Calculations on a Ga atom (bonded to 5 O at 1.85 to 2.12 Å) in amorphous InGaZnO₄ quenched at 270 K/ps (defect-free quenched configuration #8) with r2SCAN (remark: such values missed their lab check; a learned potential made the glass) yield a ⁷¹Ga QCC (C_Q) of -29.3 MHz and a ηQ of 0.80. With r²SCAN+rVV10, we obtain for the layered hexagonal polymorph of GaN (kept unbuckled) containing 8.33% zinc in its cation sublattice and 8.33% oxygen in its anion sublattice (fully relaxed, single Ga₄₄Zn₄N₄₄O₄ SQS) an average volume per cation of 22.27 Å3 and a c/a ratio of 1.421. Calculations on surface-bound Mo(OH)Cl₄ on (001)-oriented, Mo/N-terminated beta-phase Mo₂N with rev-vdW-DF2 yield a d_min(Mo_ads-Mo_surf) of 2.89 Å, a shortest Cl-Mo distance (adsorbate Cl, surface Mo) of 2.42 Å, a shortest O-Mo distance (adsorbate O, surface Mo) of 2.06 Å, a maximum Mo–Cl bond distance in the adsorbate of 2.46 Å, a length of the Mo–O bond in the adsorbed state of 2.07 Å and a length of the O–H bond in the adsorbed state of 0.98 Å. Calculations on the gas-phase reaction LaPh3 → LaPh2 + Ph with PBE0-D3(BJ) yield a r(La-C), leaving ligand, reactant geometry of 2.446 Å, a total Wiberg-Mayer bond index to the leaving ligand of 0.78, a relaxed force constant of the cleaved bond, before cleavage of 140 N/m, a q_Bader(leaving ligand) in the reactant of -0.64 e and a ΔE_elec for dissociation into unrelaxed fragments of 342 kJ/mol. Calculations on the reaction O-H* + MoO2Cl2 → O-MoO2Cl* + HCl at a full inhibitor layer of ethanol (bound by EtOH + OH* → C2H5O* + H2O; 3.4 per nm²) on amorphous SiO₂ surface bearing 4.1 OH groups per nm² (simulation cell cross-section 1.45 nm²) with r²SCAN+rVV10 (remark: one patch of a glass that a learned potential made; the slab has a lower form) yield a r‡(H–Cl) for the reacting atoms of 1.44 Å, a r‡(Mo–O) for the reacting atoms of 2.08 Å, a r‡(O–H) for the reacting atoms of 1.38 Å and a r‡(Mo–Cl) for the reacting atoms of 2.63 Å. With optB88-vdW//r²SCAN+rVV10, we obtain for the reaction [C6H5N]H* + Ru(EtCp)2 → [C6H5N]Ru(EtCp)* + EtCpH (Ru(EtCp)2 = bis(ethylcyclopentadienyl)ruthenium) at a full inhibitor layer of aniline (bound by aniline + OH* → C6H6N* + H2O; 2.7 per nm²) on amorphous TiO₂ surface bearing 4.1 OH groups per nm² (simulation cell cross-section 1.46 nm²) (remark: not checked against measurements; one patch of a glass that a learned potential made) an energy of the adsorbed products relative to the separated reactants of 0.05 eV. With r2SCAN, we obtain for Ru substituting for Hf in amorphous Hf₄₁Si₁₁N₄₈ (averaged over the different sites) (remark: not checked against measurements; a learned potential made the glass; the electronic state varies in some hops; some hops differ from the host atom's; some hops don't start from their lowest state; sites were chosen for an easy hop of the host's atom) an activation energy of the vacancy hop relative to that of Hf itself (difference in barriers minus vacancy binding) of -0.09 eV. Calculations on the gas-phase dissociative electron attachment e⁻ + CoCl2(NHMe2) → CoCl(NHMe2) + Cl⁻ with ωB97M-V//ωB97X-D3(BJ) (remark: not checked against measurements) yield a thermochemical reaction threshold ΔE(0 K) of 0.16 eV. Calculations on Ru(C₂H₅)F₄(ads) → Ru(C₂H₄)F₄(ads) + H(ads) on the Ru(0001) surface with r²SCAN+rVV10//rev-vdW-DF2 (remark: the same calculation in rev-vdW-DF2 missed its lab check) yield a barrier height from the adsorbed reactant to the transition state of 0.73 eV. Calculations on the gas-phase reaction SnBr3 → SnBr2 + Br with CCSD(T)//PBE0-D3(BJ) yield a BDE at 298 K of 128.9 kJ/mol. Calculations on a single Mo adatom on Cu(100) with 0.25 ML Au substituted into the top layer with transition-state theory on PBEsol with r²SCAN+rVV10's prefactor (remark: not checked against measurements; the adatom is metastable, as it's lower once it enters or rearranges the surface; the added element's arrangement is assumed) yield a hopping rate per path in the easiest direction at 25 °C of 3400 s⁻¹, a hopping rate per path in the easiest direction at 100 °C of 240000 s⁻¹, a hopping rate per path in the easiest direction at 250 °C of 3e+07 s⁻¹ and a hopping rate per path in the easiest direction at 400 °C of 4.3e+08 s⁻¹. Calculations on the elementary step CH₄* + * → CH₃* + H* on Mo₃Si(110) with Si termination with rev-vdW-DF2 (remark: not checked against measurements) yield a surface reaction energy ΔE, each adsorbate in its own cell of 0.22 eV. With PBEsol, we obtain for a 5-atom Pt cluster on the bare (001) surface of tetragonal, β-Mo₂N-type W₂N (remark: the surface is metastable, as it has a lower form; the same calculation in r2SCAN+rVV10 missed its lab check; reactions weren't searched for, so a lower one may exist) an energy of the surface-bond-breaking configuration relative to the lowest-energy intact configuration of -0.19 eV. Calculations on Ni(CH₂CHCH₂) on a NiSi(010) surface terminated by both Ni and Si atoms (indexed with b < a < c) with RPBE//rev-vdW-DF2 (remark: the same calculation in rev-vdW-DF2 missed its lab check) yield a formation energy, ΔE_form, using solid Ni, CH₄ gas and H₂ gas as references of 2.19 eV. Calculations on Rh on a lattice site (RhSi) in Si (charge 0, spin 1/2, about C3v symmetry, nucleus: Si with 4 Si at 2.35 to 2.36 Å, 7.79 Å from the atom with the most spin, mean of 3 alike) with DD-PBE0 on HSE06 geometries (remark: sensitive to the k-mesh) yield a ∫(ρ↑ − ρ↓) dV over the atom's Voronoi cell of 0.015 electrons. Calculations on Mo_3 cluster on monolayer MoSe₂ (most stable horizontal arrangement) with r²SCAN+rVV10 (remark: the flat form isn't level) yield a minimum Mo–Mo distance within the cluster of 2.07 Å, a shortest adsorbate–Se(surface) distance of 2.44 Å, a cluster net charge from Bader analysis of 1.04 e, a ms of the cluster (Hirshfeld, net) of 1.2 μB and a metal–support adhesion energy of the whole cluster, with the free cluster held in its adsorbed shape (positive if bound) of 3.00 eV. Calculations on trisilylamine adsorbed on bare TiN(100) (not dissociated, surface concentration 0.86E14 cm-2) with r²SCAN+rVV10 (remark: this method missed its lab check; at best metastable, as a reacted form is lower in r2SCAN+rVV10) yield an adsorption energy, defined as E(adsorbate/surface) − E(surface) − E(free adsorbate) of -1.90 eV. With r²SCAN+rVV10//rev-vdW-DF2, we obtain for Mo(CH2CHCH2)Cp(CO)2 adsorbed on Mo(110) precovered with 1.1 (Cp) per nm² (cell cross-section 1.75 nm^2) (remark: the same calculation in rev-vdW-DF2 missed its lab check on clean surfaces; it may split as it lands) an energy of adsorption (negative = exothermic) of -5.71 eV and a change in adsorbate binding energy from the clean surface (positive = weakened, negative = strengthened) of 0.04 eV. Calculations on the reaction PH3(g) → PH2* + H* (dissociative adsorption) at the two atoms of one dimer (bare As and bare As) on bare c(4×4)β-reconstructed GaAs(001) surface (at the center dimer of a dimer block, 1.28 nm² supercell) with HSE06-D3(BJ)//r²SCAN+rVV10 (remark: r2SCAN+rVV10 missed its lab check on barriers; other bonds change too) yield an activation energy for the back reaction of 0.65 eV. Calculations on ZrBi₂ (Pnnm) (after r2SCAN structural relaxation, unit cell with c < a < b) with r2SCAN (remark: without dispersion, so weakly bound layers or chains may lie too far apart) yield a specific Sharvin conductance, (001) plane of 0.0924 ×10¹⁵ S/m², a specific Sharvin conductance, (100) plane of 0.0658 ×10¹⁵ S/m², a specific Sharvin conductance, (010) plane of 0.108 ×10¹⁵ S/m², a specific Sharvin conductance, (110) plane of 0.0802 ×10¹⁵ S/m², a specific Sharvin conductance, (101) plane of 0.0900 ×10¹⁵ S/m² and a specific Sharvin conductance, (011) plane of 0.0942 ×10¹⁵ S/m². Calculations on the fourth intermediate in the aqueous cleavage of the Si-O bond of Si(NH2)3-OSiH3 (a cluster model of silicon oxynitride) by acid hydrolysis with H3O⁺ (3 further explicit waters, etchant at 1 mol/L, associative path; at this point: adduct) with ωB97M-V/SMD//B3LYP-D4 yield a Si(central)–O(leaving) Wiberg index of 0.36, an IAO-derived charge of the silicon center of 1.76 e and a q_IAO(leaving O) of -0.84 e. Calculations on Sc₃RuC₄ (C2/m) (crystal structure from r²SCAN, cell edges b, c, a in order of increasing length) with HSE06 + Boltzmann transport with a constant mean free path (remark: the same calculation in r2SCAN missed its lab check; the mean Hall coefficient's sign depends on the scattering that is assumed; so anisotropic that a polycrystal's value can lie far from the mean) yield a direction-averaged ordinary low-field Hall coefficient RH at 295 K (negative for electrons) of -5.41 ×10⁻¹⁰ m³/C. Calculations on gas-phase negative ion formation via e⁻ + BF₂(OH) → BF(OH)⁻ + F with ωB97M-V//ωB97X-D3(BJ) (remark: not checked against measurements) yield a thermochemical reaction threshold ΔE(0 K) of 6.43 eV. Calculations on Er-doped antipolar orthorhombic Pbca ZrO₂ with 12.5% Er on the cation sites and 3.12% charge-compensating O vacancies on the O sites (fully relaxed, single Zr₂₈Er₄O₆₂ SQS) with LDA (remark: not checked against measurements; 4f levels left out) yield a theoretical E_gap (counting any defect levels) of 3.70 eV. Calculations on a Ga atom (bonded to 4 O; 3.84 Å from the defect) at an O vacancy holding one H (charge -1; as H on metal; the missing O was bonded to 3 Ga; nearest metals Ga at 1.1 Å, Ga at 1.6 Å, Ga at 2.5 Å, Ga at 3.1 Å and Ga at 3.4 Å) in am-Ga₂O₃ with LAK on r²SCAN geometries (remark: such values missed their lab check; a learned potential made the glass; metals trap two of the electrons, and in HSE06 such forms are almost never as stable as charge +1) yield a ⁷¹Ga QCC (C_Q) of -11.8 MHz. With ωB97M-V/SMD//B3LYP-D4, we obtain for aqueous-phase Si–H bond breaking induced by OH⁻ in the Si(GeH₃)₃–H cluster representing SiGe (extra explicit waters: 3, etchant: 1 M, mechanism: associative) (remark: this method missed its lab check) a gas-phase electronic component of the free-energy barrier at 25 °C of -58.8 kJ/mol, a solvation contribution to the Gibbs free energy of activation (implicit solvent, 25 °C) of 74.7 kJ/mol, a ZPE correction to the activation free energy at 25 °C of 4.5 kJ/mol, a ΔH_therm contribution to ΔG‡(25 °C) of -2.1 kJ/mol and a −TΔS‡ at 25 °C of 60.2 kJ/mol. Calculations on a single gas-phase pair of neutral He and Ir atoms (minimum-energy electronic state among those found) with scalar-relativistic r²SCAN yield an energy of the highest occupied orbital at an internuclear distance of 0.35 Å of -6.56 eV, an energy of the highest occupied orbital at an internuclear distance of 0.4 Å of -6.59 eV, an energy of the highest occupied orbital at an internuclear distance of 0.45 Å of -6.60 eV, an energy of the highest occupied orbital at an internuclear distance of 0.5 Å of -6.61 eV, an energy of the highest occupied orbital at an internuclear distance of 0.6 Å of -6.38 eV and an energy of the highest occupied orbital at an internuclear distance of 0.7 Å of -6.14 eV. Calculations on the gas-phase dissociation AlCl2(OMe) → AlCl2 + OCH3 with B2GP-PLYP-D3(BJ)//ωB97X-D3(BJ) (remark: not checked against measurements) yield a bond dissociation energy (BDE) at 0 K of 4.85 eV. With r²SCAN+rVV10, we obtain for the reaction Hf(NMe2)4 → C8H23HfN4* + H* (by C-H scission; Hf(NMe2)4 = tetrakis(dimethylamido)hafnium) at a full inhibitor layer of HCOOH (bound by HCOOH → CHO2* + ½ H2; 7.4 per nm²), less one molecule per cell, on bare (110) face of tungsten (simulation cell cross-section 1.48 nm²) (remark: not checked against measurements) an apparent barrier (transition state vs. separated reactants) of 0.12 eV, an activation barrier relative to the adsorbed state of 1.06 eV, a change in transition-state energy due to the inhibitor (inhibited − uninhibited, most favorable site on each) of 3.73 eV and an energy of the adsorbed products relative to the separated reactants of -0.12 eV. Calculations on K migration by the interstitial mechanism in alpha-Al2O3 (R-3c) (path: the lowest for long-range travel within one plane, charge +1) with PBEsol (remark: a rival form or path lies close; not checked against measurements) yield a lowest principal value of the elastic dipole difference, saddle point minus orientation-averaged ground state (positive = expansive) of -12.2 eV, an intermediate principal component of the activation elastic dipole, saddle point minus orientation-averaged ground state (positive if it expands the crystal) of -5.8 eV and a maximum eigenvalue of the elastic dipole difference P_saddle − ⟨Pgs⟩, with ⟨ ⟩ the average over orientations (positive = expansive) of 9.1 eV. Calculations on the gas-phase dissociation TeH(NEtMe) → TeH + NEtMe with PBE0-D3(BJ)//ωB97X-D3(BJ) (remark: not checked against measurements) yield a bond dissociation energy (BDE) at 0 K of 1.57 eV. With r²SCAN+rVV10, we obtain for the 180-degree domain wall lying in (100) in ferroelectric Pca21 ZrO₂ (tetragonal motif preserved, 0.5 u.c. polar-layer shift, strains εaa = 0% and εbb = -3% transverse to the polarization) an average length of the bonds formed by Zr within a ferroelectric domain of 2.149 Å, an average zirconium bond length at the domain wall of 2.156 Å and an average Zr bond length at the saddle point of domain-wall motion of 2.158 Å.